[r2SCAN] orthorhombic Pd5BaGe3 (Cmcm): imaginary part of the interband dielectric function at 0.5 eV = 59, imaginary part of the interband dielectric function at 0.75 eV = 55, imaginary part of the interband dielectric function at 1 eV = 35, imaginary part of the interband dielectric function at 1.25 eV = 31, imaginary part of the interband dielectric function at 1.5 eV = 24, imaginary part of the interband dielectric function at 2 eV = 16
[r2SCAN] Sc2Pd4GaSi (Amm2): imaginary part of the interband dielectric function at 0.5 eV = 32, imaginary part of the interband dielectric function at 0.75 eV = 31, imaginary part of the interband dielectric function at 1 eV = 35, imaginary part of the interband dielectric function at 1.25 eV = 30, imaginary part of the interband dielectric function at 1.5 eV = 25, imaginary part of the interband dielectric function at 2 eV = 16
[r2SCAN] triclinic PtNi2Se4 (P-1): imaginary part of the interband dielectric function at 0.5 eV = 41, imaginary part of the interband dielectric function at 0.75 eV = 38, imaginary part of the interband dielectric function at 1 eV = 31, imaginary part of the interband dielectric function at 1.25 eV = 25, imaginary part of the interband dielectric function at 1.5 eV = 22, imaginary part of the interband dielectric function at 2 eV = 17
[r2SCAN] tetragonal MoHf2Sb (P4/mmm): imaginary part of the interband dielectric function at 0.5 eV = 23, imaginary part of the interband dielectric function at 0.75 eV = 18, imaginary part of the interband dielectric function at 1 eV = 23, imaginary part of the interband dielectric function at 1.25 eV = 29, imaginary part of the interband dielectric function at 1.5 eV = 22, imaginary part of the interband dielectric function at 2 eV = 20
[r2SCAN] tetragonal Sn3Pd4La2Ge (P-4m2): imaginary part of the interband dielectric function at 3 eV = 8.2, imaginary part of the interband dielectric function at 5 eV = 7.5
[r2SCAN] tetragonal CoCeSi (P4/nmm): imaginary part of the interband dielectric function at 3 eV = 11, imaginary part of the interband dielectric function at 5 eV = 8.4
[r2SCAN] B2 GaCo: imaginary part of the interband dielectric function at 3 eV = 8.8, imaginary part of the interband dielectric function at 5 eV = 13
[r2SCAN] NiCu (R-3m): imaginary part of the interband dielectric function at 0.5 eV = 132, imaginary part of the interband dielectric function at 0.75 eV = 60, imaginary part of the interband dielectric function at 1 eV = 36, imaginary part of the interband dielectric function at 1.25 eV = 30, imaginary part of the interband dielectric function at 1.5 eV = 23, imaginary part of the interband dielectric function at 2 eV = 16
[r2SCAN] CuPtS2 (Pmna): imaginary part of the interband dielectric function at 3 eV = 8.1, imaginary part of the interband dielectric function at 5 eV = 5.1
[r2SCAN] tetragonal GaCoLa2C (P4/mmm): imaginary part of the interband dielectric function at 3 eV = 9.4, imaginary part of the interband dielectric function at 5 eV = 6.2
[r2SCAN] YSc6Mg (P-6m2): imaginary part of the interband dielectric function at 0.5 eV = 47, imaginary part of the interband dielectric function at 0.75 eV = 39, imaginary part of the interband dielectric function at 1 eV = 31, imaginary part of the interband dielectric function at 1.25 eV = 28, imaginary part of the interband dielectric function at 1.5 eV = 23, imaginary part of the interband dielectric function at 2 eV = 17
[r2SCAN] YPt2In2 (P-3m1): imaginary part of the interband dielectric function at 0.5 eV = 17, imaginary part of the interband dielectric function at 0.75 eV = 13, imaginary part of the interband dielectric function at 1 eV = 12, imaginary part of the interband dielectric function at 1.25 eV = 16, imaginary part of the interband dielectric function at 1.5 eV = 20, imaginary part of the interband dielectric function at 2 eV = 23
[r2SCAN] cubic Sn4Pd4Ca3 (I-43m): imaginary part of the interband dielectric function at 0.5 eV = 58, imaginary part of the interband dielectric function at 0.75 eV = 28, imaginary part of the interband dielectric function at 1 eV = 15, imaginary part of the interband dielectric function at 1.25 eV = 22, imaginary part of the interband dielectric function at 1.5 eV = 23, imaginary part of the interband dielectric function at 2 eV = 14
[r2SCAN] Y5GaS4 (I4/m): imaginary part of the interband dielectric function at 0.5 eV = 27, imaginary part of the interband dielectric function at 0.75 eV = 18, imaginary part of the interband dielectric function at 1 eV = 10, imaginary part of the interband dielectric function at 1.25 eV = 9.9, imaginary part of the interband dielectric function at 1.5 eV = 12, imaginary part of the interband dielectric function at 2 eV = 8.7
[r2SCAN] orthorhombic Al3AgCa4 (Pmm2): imaginary part of the interband dielectric function at 3 eV = 4.1, imaginary part of the interband dielectric function at 5 eV = 4.8
[r2SCAN] YAg6Al4 (P-6m2): imaginary part of the interband dielectric function at 0.5 eV = 88, imaginary part of the interband dielectric function at 0.75 eV = 50, imaginary part of the interband dielectric function at 1 eV = 28, imaginary part of the interband dielectric function at 1.25 eV = 27, imaginary part of the interband dielectric function at 1.5 eV = 22, imaginary part of the interband dielectric function at 2 eV = 18
[r2SCAN] tetragonal Ag2ZrMg (P4/mmm): imaginary part of the interband dielectric function at 0.5 eV = 44, imaginary part of the interband dielectric function at 0.75 eV = 39, imaginary part of the interband dielectric function at 1 eV = 30, imaginary part of the interband dielectric function at 1.25 eV = 16, imaginary part of the interband dielectric function at 1.5 eV = 9.2, imaginary part of the interband dielectric function at 2 eV = 7.5
[r2SCAN] orthorhombic Ga8Ag3Y3 (Immm): imaginary part of the interband dielectric function at 0.5 eV = 51, imaginary part of the interband dielectric function at 0.75 eV = 41, imaginary part of the interband dielectric function at 1 eV = 37, imaginary part of the interband dielectric function at 1.25 eV = 37, imaginary part of the interband dielectric function at 1.5 eV = 34, imaginary part of the interband dielectric function at 2 eV = 32
[r2SCAN] tetragonal ZnRu4Hf5 (P4/mmm): imaginary part of the interband dielectric function at 3 eV = 16, imaginary part of the interband dielectric function at 5 eV = 14
[r2SCAN] hexagonal Ni2Ge (P6_3/mmc): imaginary part of the interband dielectric function at 0.5 eV = 28, imaginary part of the interband dielectric function at 0.75 eV = 17, imaginary part of the interband dielectric function at 1 eV = 21, imaginary part of the interband dielectric function at 1.25 eV = 25, imaginary part of the interband dielectric function at 1.5 eV = 19, imaginary part of the interband dielectric function at 2 eV = 14
[r2SCAN] tetragonal Sn3CuPt12 (P4/mmm): imaginary part of the interband dielectric function at 3 eV = 17, imaginary part of the interband dielectric function at 5 eV = 6.7
[r2SCAN] tetragonal Sn13Ni4Ca7 (P4/m): imaginary part of the interband dielectric function at 3 eV = 14, imaginary part of the interband dielectric function at 5 eV = 6.5
[r2SCAN] rhombohedral In2ZnCa4 (R-3m): imaginary part of the interband dielectric function at 3 eV = 6.6, imaginary part of the interband dielectric function at 5 eV = 3.0
[r2SCAN] HfNb2 (I4/mmm): imaginary part of the interband dielectric function at 3 eV = 15, imaginary part of the interband dielectric function at 5 eV = 15